r2SCAN gives Sn-doped InAlP₂ (P-4m2, 1.4×10²¹ cm⁻³, 12.5% of Al sites substituted) (ordered alloy, periodic array of neutral dopants, at the undoped r2SCAN lattice, site symmetry -42m) (remark: not checked against measurements) an average Sn nearest-neighbor distance of 2.600 angstrom, a Sn displacement from the substitutional site of 0.00 angstrom, a magnetic moment per dopant atom of 0.84 Bohr magnetons and a mean radius R1 of the replaced atom's first coordination shell in the dopant-free host of 2.389 angstrom.
r2SCAN gives BN in the cubic F-43m structure with 1.56% of the B atoms replaced by Sn (1.3×10²¹ cm⁻³) (periodic array of neutral dopants, at the undoped r2SCAN lattice, site symmetry -43m) (remark: not checked against measurements) an average Sn nearest-neighbor distance of 1.880 angstrom, a Sn displacement from the substitutional site of 0.00 angstrom and a mean radius R1 of the replaced atom's first coordination shell in the dopant-free host of 1.563 angstrom.